First-principles data

r²SCAN+U predicts that Mn(BF4)F (C2/c) has a G of 14.1 GPa, a modulus of elasticity in tension of 35.4 GPa, a transverse contraction ratio of 0.26, a calculated density of 2.91 g/cm³, a K of 17.8 GPa and a universal anisotropic index of 4.9.